formula  case  theory  remark  segregation energy at the most favorable site relative to the corresponding bulk CoSi<sub>2</sub> site, negative if segregating [eV]
Cl_Co at the Σ5 (310)[001] STGB in fluorite-type CoSi<sub>2</sub>  solute coverage 1.12 atoms/nm²  DFT (PBEsol)  not checked against measurements; a lower structure may exist  -0.45